Calculations on Pd2AuCu4 in Cmcm with MS-B86bl (remark: doubtful: it includes the strain energy of another functional's geometry) yield a formation energy referenced to the I4/mmm phases of Au3Cu4 and Pd3Cu4 of -29.32 meV/atom.
Calculations on PdAu5Cu8 in Cmmm with r2SCAN meta-GGA (remark: doubtful: the cell and its end members may not have kept one structure) yield a formation energy referenced to the I4/mmm phases of Au3Cu4 and Pd3Cu4 of -6.341 meV/atom.